Calculations on cyclo[CCH(O)CH2CH2CHCHCH2CH2]* → cyclo[CCH(O)CH2CH2CCHCH2CH2]* + H* on Rh(100) with RPBE//rev-vdW-DF2 yield a transition-state energy relative to the adsorbed reactant of 0.40 eV.
With HSE06 on r²SCAN+rVV10 geometries, we obtain for a free-standing Hf0.5Zr0.5O2 slab (parent phase: polar orthorhombic Pca21, orientation: (011), cation layers: 8) (unpassivated surfaces, -1.5% equibiaxial strain, polar direction c, Hf and Zr ordered in alternate layers) (remark: not checked against measurements; it may have no barrier to the lower form; only metastable; the k-mesh can miss a band edge) a surface ionization energy at the positive end of the polarization of 5.01 eV, an IP (P⁻ surface) of 7.19 eV, an electron affinity χ of the positively poled surface of 1.47 eV, an electron affinity of the negative polar surface of 3.64 eV and a calculated Eg (counting any surface states) of 3.54 eV.
Calculations on the reaction O-H* + LaCp3 → O-La(C5H5)2* + CpH (first ligand exchange) on α-Al2O3(0001) bearing 15.3 bridging OH per nm² (hydroxylated) (cell area 1.37 nm²) with r²SCAN+rVV10 yield an E_HOMO (slab, vs. vacuum, before reaction) of -5.57 eV, a slab LUMO energy relative to vacuum before the reaction step of -0.60 eV and a μz(TS) − μz(initial surface) per cell with z pointing out of the surface of -0.80 e Å.
Calculations on a C atom (in C4H10GaO; bonded to 2 H, O and C) of the adsorbed product of the step O-GaEt2* + N2O → O-GaEt(OEt)* + N2 (earlier: GaEt3 binds at O-H and loses Et as C2H6) on hydroxylated β-Ga2O3(010) surface with 5.8 terminal and 5.8 bridging OH groups per nm² (surface coverage 0.73 nm⁻²) with HSE06 ΔSCF on r²SCAN+rVV10 geometries (remark: its lab check passed, but had no case like this; the product may have lower forms) yield a binding energy Eb of the carbon 1s level with respect to the vacuum level of the surface without adsorbates (calibrated to one measured line) of 291.40 eV.
With LC-ωPBE-D3(BJ)/SMD//B3LYP-D4, we obtain for the aqueous cleavage of the Si-Ge bond of Si(OH)-Ge at a corner of a ten-atom cage cut from silicon and capped with H, as on a (111) face, with Si elsewhere (a cluster model of SiGe) by HF (with 3 extra explicit water molecules and 1 M etchant, via an associative route) (remark: this method missed its lab check; in ωB97M-V/SMD it lies below a neighboring minimum, so is no barrier from that side) a ΔG(separated reactants → H-transfer TS3) at 25 °C of 69.0 kJ mol⁻¹.
Calculations on cleavage fracture on (111) planes in TiRu (space group Pm-3m) (interlayer spacing 0.89 Å at the cut, Ti termination on one face and Ru on the other) with r2SCAN (remark: r2SCAN probably overstates the clean faces' magnetism) yield a decohesion energy without relaxation at a separation of 0.15 Å beyond the equilibrium interplanar spacing of 0.143 J m⁻², a decohesion energy without relaxation at a separation of 0.3 Å beyond the equilibrium interplanar spacing of 0.505 J m⁻², a decohesion energy without relaxation at a separation of 0.45 Å beyond the equilibrium interplanar spacing of 0.999 J m⁻², a decohesion energy without relaxation at a separation of 0.6 Å beyond the equilibrium interplanar spacing of 1.559 J m⁻², a decohesion energy without relaxation at a separation of 0.66 Å beyond the equilibrium interplanar spacing of 1.789 J m⁻² and a decohesion energy without relaxation at a separation of 0.8 Å beyond the equilibrium interplanar spacing of 2.323 J m⁻².
Calculations on the reaction Al(C2H5)(EtCp)* → Al(EtCp)* + C2H5* on Al-terminated Ni2Al3(10-11) with RPBE//rev-vdW-DF2 (remark: this method puts whole depositions too far uphill; an adsorbate's ring lies on the surface, and has nearly left its metal) yield a reaction energy for separately adsorbed reactants and products of -0.60 eV.
With HSE06-D3(BJ)//r²SCAN+rVV10 with a CCSD(T) cluster correction, we obtain for the etch step (*O)3SiF + CF4(g) → (*O)2SiF2 + *OCF3 (CF4 breaking the Si-O back bond) on amorphous SiO2 with a surface OH density of 4.1 nm⁻² (attack on the 1.63 Å bond of the Si with pre-reaction bonds to F (1.58 Å) and O (1.60, 1.61, 1.63 Å), in a cell of 1.45 nm²) (remark: r2SCAN+rVV10 missed its lab check on barriers; one patch of a glass that a learned potential made; one site of one small amorphous model; the reference surface relaxed to a lower form; the surface is metastable, as it has a lower form) an activation energy from the adsorbed state of 3.32 eV, a TS energy relative to isolated reactants of 3.06 eV, an energy barrier for the reverse reaction of 4.45 eV and an overall energy barrier (largest rise from any state to a later one) of 3.32 eV.
Calculations on Si2H6 adsorption on GaN(0001) covered by NH2 on 0.75 and NH3 on 0.25 of the top Ga atoms (adsorbed as the whole molecule, 0.95 per square nanometre) with r²SCAN+rVV10 (remark: the slab has an unscreened polarization field) yield a vacuum level shift ΔE_vac due to adsorption of 0.11 eV.
Calculations on N on O's site near the interface of amorphous Al2O3 on bixbyite In2O3(001) (2.5 Å into the bixbyite In2O3 from interface 1) with TASK (remark: one site in one model; a metastable level in HSE06; includes a wider rearrangement of the stack; the same calculation in HSE06 missed its lab check) yield an ε(+3/+2) relative to the valence band maximum of bixbyite In2O3 of 0.70 eV and an ε(+2/+1) relative to the valence band maximum of bixbyite In2O3 of 0.92 eV.
With binary-encounter-Bethe (BEB) theory on G0W0 levels//ωB97X-D3(BJ), we obtain for gaseous CrH2 (name: chromium dihydride) (remark: not checked against measurements) a total electron ionization cross section at 10 eV of 0.0686 Å², a total electron ionization cross section at 12 eV of 0.648 Å², a total electron ionization cross section at 15 eV of 1.64 Å², a total electron ionization cross section at 20 eV of 2.90 Å², a total electron ionization cross section at 30 eV of 4.31 Å² and a total electron ionization cross section at 50 eV of 5.27 Å².
With RPBE//rev-vdW-DF2, we obtain for surface SiH3CH3 splitting into CH3 and SiH3, all adsorbed, on Co/Si-terminated CoSi(100) precovered with 1.3 iPr-amd per nm² (1.56 nm² cell, iPr-amd: N,N'-diisopropylacetamidinate) (remark: the barrier may be too high, as the path starts above the reactants' lowest state) a reverse barrier referenced to the products adsorbed separately of 1.28 eV and an ETS relative to the gas-phase reactant of 1.19 eV.
Calculations on an O atom (bonded to 1 Ga and 2 Zn; 2.44 Å from the defect) at interstitial H (charge -1; as a hydroxyl; nearest metals Zn at 2.4 Å, Zn at 2.5 Å, In at 2.6 Å, Ga at 2.9 Å and Ga at 3.3 Å) in amorphous phase of In-Ga-Zn-O with 2:3:1 cation stoichiometry with r2SCAN (remark: such values missed their lab check; a learned potential made the glass; metals trap two of the electrons, and in HSE06 such forms are almost never as stable as charge +1; includes a lasting rearrangement of the glass) yield a ¹⁷O C_Q of 4.23 MHz and an EFG asymmetry parameter η of 0.28.
With r²SCAN+rVV10, we obtain for SiHCl3 adsorbed on bare bixbyite In2O3(111) (coverage 0.56 per nm², reacted: split into SiHCl2 (on O) and Cl (on In), 1 Si-Cl bond opened) (remark: not checked against measurements; other products may be lower) a ΔE_ads, reactive, from the gas phase (exothermic < 0) of -3.22 eV.
Calculations on a shorted capacitor of tetragonal (P4mm) PbTiO3 (001) between VN(001) electrodes (16 cation planes thick, ending in TiO2 below and PbO above, rock-salt VN strained to fit the film, abrupt single-domain model, polarized away from the top interface) with r²SCAN+rVV10 (remark: not checked against measurements) yield a mean out-of-plane polar cation–anion displacement δz in the bulk crystal of 0.41 Å.
Calculations on the transition state for diffusion of H into the W(110) surface (the most weakly bound atom of an adsorbed layer of 10.5 H atoms/nm² (6 per cell), with the others left on the surface, between its most stable site up to 2.15 Å deep and that 2.15 to 4.3 Å deep) with rev-vdW-DF2 yield a Bader charge of the hydrogen atom of -0.48 e.
Calculations on a Zn-on-Mg substitution (Zn_Mg) in magnesium monoxide (MgO) (space group Fm-3m) (N↑ − N↓ equivalent to 1 μB at q = +1 and 0 μB at q = 0) with HISS yield a ΔQ in the one-dimensional configuration coordinate diagram (+1/0) of 1.19 amu^½ Å and a maximum ionic displacement between the +1 and 0 charge states of 0.10 Å.
Calculations on a Ga atom (bonded to 5 O; 3.47 Å from the defect) at an O vacancy holding one H (charge -1; as H on metal; the missing O was bonded to 3 Ga and 1 Zn; nearest metals Ga at 1.5 Å, Ga at 1.8 Å, Zn at 2.2 Å, Ga at 2.4 Å and Zn at 3.4 Å) in amorphous phase of In-Ga-Zn-O with 1:4:1 cation stoichiometry with r2SCAN (remark: not checked against measurements; a learned potential made the glass; it may ionize in a larger cell; metals trap two of the electrons, and in HSE06 such forms are almost never as stable as charge +1; without the cell's charged background, about 0.2 eV higher per unit of positive charge; with the core hole its sign may differ) yield an initial-state Ga 1s core-level binding energy shift relative to the Ga average in the defect-free film of -0.29 eV and an initial-state ΔBE(Ga 1s) vs. the same atom without the defect of -0.13 eV.
Calculations on an Al atom (bonded to 3 O at 1.73 to 1.78 Å and 1 N at 1.84 Å; bonded to the added N; 3.0 Å into the amorphous Al2O3 from the electrode's outer plane) at N on O's site (1.2 Å outside the electrode's outer plane) in a stack of W(110)/a-Al2O3/W(110) stack with 6.2 extra O atoms per nm² with LAK ΔSCF on r²SCAN geometries (remark: atoms' shifts narrowly missed their lab check; one small model of the interface; the stack has a lower, rebuilt form; the frozen core made Al's shifts 12% off in test molecules) yield an Al 2p BE shift vs. the same atom without the defect of -0.68 eV.
Calculations on the etch step (*Ge)2(*GeH)GeH + N2O(g) → (*Ge)2GeH-O-*GeH + N2(g) (N2O inserting O into the Ge-Ge dimer bond) on Ge(100)-(2×1), with one H on each dimer atom (1.28 nm² cell) with HSE06-D3(BJ)//r²SCAN+rVV10 (remark: not checked against measurements) yield a binding energy of the reactant to the surface (negative if bound) of -0.16 eV, a ΔE_rxn with reactants and products at infinite separation of -2.88 eV, an energy of the adsorbed products relative to the separated reactants of -3.00 eV and a desorption energy of the gas-phase product of 0.12 eV.
With rev-vdW-DF2, we obtain for solid Fe(C11H23ClGeN2)(CO)4 (C11H23ClGeN2 has SMILES CC(C)[N]1C(C(C)(C)C)=[N+](C(C)C)[Ge-]1[Cl]) (molecular crystal of Pbca symmetry, primitive cell containing 8 formula units) a volumetric mass density of 1.531 g/cm3, a lattice constant along the shortest cell axis of 11.326 Å, a second largest of the lattice parameters a, b and c of 13.428 Å and a longest unit-cell edge of 26.206 Å.
Calculations on the C-vacancy pair (C_As–V_As) in zinc-blende gallium monoarsenide (charge +2, Cs symmetry, local vibrational mode: the 2nd highest of 3) with r2SCAN yield a fraction of the mode's kinetic energy localized on the defect's C atom of 0.94, a fraction of the mode's kinetic energy on a Ga atom 2.05 Å from the defect's C atom (larger fraction of 2 such atoms) of 0.03, a squared amplitude of the normalised mass-weighted eigenvector on a Ga atom 2.05 Å from the defect C, smaller of 2 such values of 0.03 and an angle between ⟨110⟩ and the displacement of the defect C atom of 0 degrees.
With r²SCAN+rVV10, we obtain for a surface Hf atom (bonded to 6 O, and to N of the adsorbate; 0.6 Å below the adsorbate-free surface's top heavy atom) beside intact adsorbed HfCp(NMe2)3 on bare monoclinic HfO2(001) (coverage 0.95 per nm²) (remark: the surface is metastable, as it has a lower form; partly dissociated, with a bond stretched by over 18%; a bond of the surface opens) a smallest bonded Hf–O distance of 2.08 Å, a d_max(Hf–O) of 2.72 Å and a hafnium–nitrogen bond distance to the adsorbate of 2.22 Å.
With r²SCAN ΔSCF on r²SCAN+rVV10 geometries, we obtain for an N atom (bonded to 2 C, and to Ga of the surface) of intact adsorbed pyridine on pristine In0.5Ga0.5As(110) (surface coverage 0.69 nm⁻²) (remark: its lab check passed, but had no case like this; the alloy is an ordered stand-in; less sure, as electrons probably drifted into a level that the hole pulls down) a binding energy Eb of the nitrogen 1s level with respect to the vacuum level of the surface without adsorbates (calibrated to one measured line) of 404.74 eV.
With r2SCAN, we obtain for Ti on Zr's site next to a vacancy of O in monoclinic ZrO2 (space group P21/c) (in its lowest form at each charge) (remark: not checked against measurements) a ΔV_rel (q = +1, EF = EV) of -5.0 Å3 and a defect relaxation volume in charge state +1 at EF = E_CBM of -4.9 Å3.
With r²SCAN on HSE06 geometries, we obtain for a Mo-on-Al substitution (Mo_Al) in wurtzite aluminium nitride (charge -1, spin 2, about C1 symmetry, nucleus: N with 3 Al at 1.86 Å and 1 Mo at 2.12 Å, 2.12 Å from the atom with the most spin) (remark: in a test radical the isotropic part was over 25% off the all-electron value) an a_iso(¹⁴N) of -0.07 MHz and a dipolar hyperfine coupling T of ¹⁴N (A∥ = A_iso + 2T) of -0.75 MHz.
With r2SCAN, we obtain for an O atom (bonded to 1 In and 3 Zn; 3.14 Å from the defect) at an O vacancy holding one H (charge -1; as H on metal; the missing O was bonded to 1 In and 3 Zn; nearest metals In at 1.7 Å, Zn at 1.9 Å, Zn at 2.0 Å, Zn at 2.2 Å and Zn at 3.1 Å) in a-In-Zn-O (cation ratio In:Zn = 1:3) (remark: not checked against measurements; a learned potential made the glass; it may ionize in a larger cell; metals trap two of the electrons, and in HSE06 such forms are almost never as stable as charge +1; without the cell's charged background, about 0.2 eV higher per unit of positive charge; with the core hole its sign may differ) an initial-state O 1s core-level binding energy shift relative to the O average in the defect-free film of -0.04 eV and an initial-state ΔBE(O 1s) vs. the same atom without the defect of -0.01 eV.
With r²SCAN+rVV10//rev-vdW-DF2, we obtain for the reaction Al(CH3)3* → Al(CH3)2* + CH3* on Al-terminated γ-TiAl(110) precovered with 8.8 Cl per nm² (supercell area of 1.37 nm²) (remark: this method puts whole depositions too far uphill; the surface itself rearranges; the layer rearranges into a lower form than its reference; an adsorbed state may be short-lived; the layer has a lower arrangement that the search missed; the search may have missed a lower arrangement of the layer; may include a further rebuilding of the surface; the layer is metastable; the slab's lower magnetic state isn't used) a reaction energy for separately adsorbed reactants and products of -0.63 eV.
Calculations on the reactant complex of the gas-phase ligand exchange BH(CH3)2 + BH3 → BH2CH3 + BH2CH3 (total electron spin 0) with ωB97X-D3(BJ) yield a distance between the B and C atoms that become bonded in the reaction of 2.91 Å and a MBO(B–C) for the bond formed during the reaction of 0.00.
Calculations on a Si atom (in Cl4H3N2Si2; bonded to 3 Cl and Si) of the adsorbed product of the step N-Si(SiCl3)Cl2* + N2H4 → N-Si(SiCl3)Cl(NHNH2)* + HCl (earlier: Si2Cl6 binds at N-H and loses Cl as HCl; SiCl3 = trichlorosilyl) on β-Si3N4(0001) (6.0 NH2/nm², 6.0 NH/nm²) (surface coverage 0.67 nm⁻²) with r²SCAN ΔSCF on r²SCAN+rVV10 geometries (remark: its lab check passed, but had no case like this; the product may have lower forms) yield a binding energy Eb of the silicon 2p3/2 level with respect to the vacuum level of the surface without adsorbates (calibrated to one measured line) of 107.25 eV, a ΔEB(Si 2p3/2) relative to the substrate line of 2.58 eV, a Si 2p3/2 CLS in the initial-state approximation, relative to the substrate peak of 2.49 eV and a Si 2p3/2 final-state shift vs. the substrate line of 0.09 eV.
Calculations on Mg in fcc Al at the Σ = 11 symmetric tilt boundary, GB plane (332), rotation axis [1-10] (Γ = 1/1.12 atoms/nm²) with PBEsol (remark: only its sign in r2SCAN was checked against measurements) yield a Δ(2γ_int) per solute atom in the Rice-Wang model, solute at its most stable site on either fracture surface (negative = embrittling) of -0.26 eV.
With r²SCAN+rVV10, we obtain for one Kr atom in HfAl2O5 (amorphous) (at one cell's bottleneck, in a ring of 4 Al, 2 Hf and 6 O atoms, centred 1.54 Å from the nearest atom of the undisturbed glass, closest contact Kr to O 2.54 Å, at the transition state) (remark: a learned potential made the glass; bonds of the glass change; a lower path may be missing) a rigid-host harmonic ω_max of the guest of 230 1/cm and a 2nd largest harmonic wavenumber of the guest species with the host immobilized of 180 1/cm.